Relaxed structures from a DFT study of C2 adsorbed on Al-terminated NiAl(100)

They can include metastable forms and reference structures, such as a clean host or a free molecule. Learned potentials proposed many of the starting structures, and made any amorphous part.

A slab (Al48C2Ni36), relaxed in rev-vdW-DF2 with the first 48 atoms held:
86
Lattice="10.3862 0 0 -3.9947 9.5872 0 0 0 22.5" pbc="T T F"
Al 1.997 0.4 6
Al 5.992 1.198 6
Al -0.399 1.997 6
Al 3.595 2.796 6
Al 7.59 3.595 6
Al 1.198 4.394 6
Al 5.193 5.193 6
Al -1.198 5.992 6
Al 2.796 6.791 6
Al 6.791 7.59 6
Al 0.399 8.389 6
Al 4.394 9.188 6
Ni 0 0 7.44
Ni 3.995 0.799 7.44
Ni 7.989 1.598 7.44
Ni 1.598 2.397 7.44
Ni 5.593 3.196 7.44
Ni -0.799 3.995 7.44
Ni 3.196 4.794 7.44
Ni 7.19 5.593 7.44
Ni 0.799 6.392 7.44
Ni 4.794 7.19 7.44
Ni -1.598 7.989 7.44
Ni 2.397 8.788 7.44
Al 1.997 0.4 8.881
Al 5.992 1.198 8.881
Al -0.399 1.997 8.881
Al 3.595 2.796 8.881
Al 7.59 3.595 8.881
Al 1.198 4.394 8.881
Al 5.193 5.193 8.881
Al -1.198 5.992 8.881
Al 2.796 6.791 8.881
Al 6.791 7.59 8.881
Al 0.399 8.389 8.881
Al 4.394 9.188 8.881
Ni 0 0 10.321
Ni 3.995 0.799 10.321
Ni 7.989 1.598 10.321
Ni 1.598 2.397 10.321
Ni 5.593 3.196 10.321
Ni -0.799 3.995 10.321
Ni 3.196 4.794 10.321
Ni 7.19 5.593 10.321
Ni 0.799 6.392 10.321
Ni 4.794 7.19 10.321
Ni -1.598 7.989 10.321
Ni 2.397 8.788 10.321
Al 3.608 2.784 11.739
Al 1.182 4.402 11.739
Al 5.21 5.186 11.739
Al 2.783 6.804 11.739
Al 1.982 0.386 11.809
Al 6.012 1.198 11.774
Al -0.406 1.978 11.809
Al 7.598 3.577 11.774
Al -1.207 6.01 11.774
Al 6.798 7.609 11.809
Al 0.38 8.389 11.774
Al 4.409 9.201 11.809
Ni 1.623 2.435 13.148
Ni 3.196 4.794 13.114
Ni 4.768 7.153 13.148
Ni 4.032 0.813 13.238
Ni 5.584 3.202 13.224
Ni -0.8 4.034 13.238
Ni 7.192 5.553 13.238
Ni 0.808 6.386 13.225
Ni 2.36 8.774 13.238
Ni 8.01 1.585 13.334
Ni -1.618 8.003 13.334
Ni 0 0 13.393
Al 5.979 1.222 14.627
Al 3.581 2.857 14.591
Al 7.563 3.598 14.628
Al 1.26 4.404 14.591
Al 5.132 5.183 14.591
Al -1.171 5.989 14.628
Al 2.811 6.731 14.591
Al 0.413 8.365 14.628
Al 2.161 0.49 14.72
Al -0.378 2.183 14.72
Al 6.77 7.404 14.72
Al 4.231 9.097 14.72
C 0.382 0.573 15.58
C 6.01 9.014 15.579

A slab (Al48C2Ni36), relaxed in rev-vdW-DF2 with the first 48 atoms held:
86
Lattice="10.3862 0 0 -3.9947 9.5872 0 0 0 22.5" pbc="T T F"
Al 1.997 0.4 6
Al 5.992 1.198 6
Al -0.399 1.997 6
Al 3.595 2.796 6
Al 7.59 3.595 6
Al 1.198 4.394 6
Al 5.193 5.193 6
Al -1.198 5.992 6
Al 2.796 6.791 6
Al 6.791 7.59 6
Al 0.399 8.389 6
Al 4.394 9.188 6
Ni 0 0 7.44
Ni 3.995 0.799 7.44
Ni 7.989 1.598 7.44
Ni 1.598 2.397 7.44
Ni 5.593 3.196 7.44
Ni -0.799 3.995 7.44
Ni 3.196 4.794 7.44
Ni 7.19 5.593 7.44
Ni 0.799 6.392 7.44
Ni 4.794 7.19 7.44
Ni -1.598 7.989 7.44
Ni 2.397 8.788 7.44
Al 1.997 0.4 8.881
Al 5.992 1.198 8.881
Al -0.399 1.997 8.881
Al 3.595 2.796 8.881
Al 7.59 3.595 8.881
Al 1.198 4.394 8.881
Al 5.193 5.193 8.881
Al -1.198 5.992 8.881
Al 2.796 6.791 8.881
Al 6.791 7.59 8.881
Al 0.399 8.389 8.881
Al 4.394 9.188 8.881
Ni 0 0 10.321
Ni 3.995 0.799 10.321
Ni 7.989 1.598 10.321
Ni 1.598 2.397 10.321
Ni 5.593 3.196 10.321
Ni -0.799 3.995 10.321
Ni 3.196 4.794 10.321
Ni 7.19 5.593 10.321
Ni 0.799 6.392 10.321
Ni 4.794 7.19 10.321
Ni -1.598 7.989 10.321
Ni 2.397 8.788 10.321
Al 5.182 5.192 11.749
Al -1.157 5.995 11.74
Al 1.972 0.395 11.778
Al 5.993 1.208 11.771
Al -0.403 1.985 11.807
Al 3.596 2.805 11.775
Al 7.608 3.565 11.767
Al 1.204 4.385 11.792
Al 2.816 6.793 11.77
Al 6.783 7.617 11.758
Al 0.374 8.38 11.763
Al 4.387 9.204 11.794
Ni 7.234 5.6 13.043
Ni 3.963 0.777 13.204
Ni 1.628 2.394 13.248
Ni 5.624 3.241 13.217
Ni 0.89 6.399 13.231
Ni 4.833 7.167 13.227
Ni 2.339 8.811 13.206
Ni -0.843 3.985 13.323
Ni -1.68 7.974 13.306
Ni 7.985 1.589 13.382
Ni 3.214 4.811 13.366
Ni 6.349 9.565 13.365
Al -1.145 6.006 14.509
Al 2.006 0.409 14.634
Al 5.924 1.206 14.609
Al 3.643 2.772 14.619
Al 1.199 4.388 14.631
Al 5.266 5.205 14.592
Al 2.822 6.847 14.649
Al 0.368 8.382 14.599
Al 4.312 9.144 14.645
Al -0.36 2.001 14.658
Al 7.562 3.573 14.694
Al 6.746 7.595 14.701
C 6.931 4.894 16.08
C 6.665 6.138 16.09
